Simulation summary

amorphous InGaZnO4, reaction Ga-O + H2 → Ga-H + H-O of one molecule with one Ga-O bond, at one 1.86 Å bond picked as typical, with the attacked Ga bonded to 4 O, and the leaving O to 2 Ga, 1 Zn and 1 In at angles of 83°, 98° and 116° to the bond, at the transition state; r²SCAN+rVV10 (remark: a learned potential made the glass; other bonds change too; reducing the cations instead may be far more favourable; the attacked bond doesn't fully break); Bader charge of the attacked Ga 1.88 e; Bader charge of the leaving O -1.23 e; Bader charge of the molecule's attacking H -0.29 e; Bader charge of the transferred H 0.28 e